DFT results

Sb<sub>2</sub>STe<sub>2</sub> in R3m, rhombohedral, sheet, layer count 1
functional: HSE03
theoretical smallest direct gap: 1.090 eV